Q: What does DFT (r2SCAN) give for tetragonal intermetallic AcTa2Ru3 (space group P4/mmm, No. 123)?
A: The magnetic moment is 0.00 μB per atom.

Task: estimate the DFT (r2SCAN) result for triclinic CrRuRh2InAs12 (space group P-1, No. 2).
Answer: magnetic moment 0.17 μB per atom

Task: estimate the DFT (r2SCAN) result for monoclinic intermetallic Pd7Al12 (space group Pm, No. 6).
Answer: magnetic moment 0.00 μB per atom

Task: estimate the DFT (r2SCAN) result for tetragonal intermetallic Fe4Ni5Al10 (space group P4/m, No. 83).
Answer: magnetic moment 0.00 μB per atom

Q: What does r2SCAN+rVV10 give for triclinic Hg3ZnBeSe5 (mercury zinc beryllium selenide) (space group P1, No. 1)?
A: The magnetic moment is 0.00 μB per atom.

Task: estimate the DFT (r2SCAN) result for monoclinic titanium(III) sulfide (Ti2S3) (space group C2/m, No. 12).
Answer: magnetic moment 0.00 μB per atom

Q: What does DFT (r2SCAN) give for monoclinic HfTi2TaNbC4N (space group Cm, No. 8)?
A: The magnetic moment is 0.00 μB per atom.

Q: What does DFT (r2SCAN) give for SrPt3O6 (space group Immm)?
A: The magnetic moment is 0.00 μB per atom.

Q: What does r2SCAN+D4 give for monoclinic Lu4HfS8 (lutetium hafnium sulfide) (space group C2/m, No. 12)?
A: The magnetic moment is 0.00 μB per atom.

Q: What does DFT (r2SCAN) give for rhombohedral KZr3O2N2 (space group R-3m, No. 166)?
A: The magnetic moment is 0.00 μB per atom.

Q: What does r2SCAN+U give for monoclinic NbV2O6 (niobium vanadium oxide) (space group Pc, No. 7)?
A: The magnetic moment is 0.33 μB per atom.

Task: estimate the r2SCAN+rVV10 result for hexagonal Ni4GeAs3 (space group P63/mmc, No. 194).
Answer: magnetic moment 0.00 μB per atom